crystal; functional; q(Os) (Hirshfeld, product) [e]
OsO₄ + NH₃ → OsO₃(NH₂)(OH) (addition, gas phase); ωB97X-D3(BJ); 0.89
OsO₄ + H₂ → OsO₂(OH)₂ (addition, gas phase); ωB97X-D3(BJ); 0.74